Task: estimate the TPSS result for cubic cadmium fluoride (remark: doubtful: it includes the strain energy of another functional's geometry).
Answer: energy relative to the P6222 structure -181.3 meV/atom

Q: What does BKS (force field) give for SiO2 (I41/amd)?
A: The energy relative to the P6222 structure is -101.7 meV/atom.

Q: What does r²SCAN give for tin dioxide (SnO₂) (P3₁21, no. 152) (remark: doubtful: it includes the strain energy of another functional's geometry)?
A: The energy relative to the P6222 structure is -85.31 meV/atom.

Task: estimate the GGA-PBE result for titanium dioxide (TiO₂) (Fd3̄m, no. 227) (remark: doubtful: it includes the strain energy of another functional's geometry).
Answer: energy relative to the P6222 structure -10.94 meV/atom

Q: What does r²SCAN give for tungsten disilicide (WSi₂) (P6/mmm, no. 191) (remark: doubtful: it includes the strain energy of another functional's geometry)?
A: The energy relative to the P6222 structure is 656.7 meV/atom.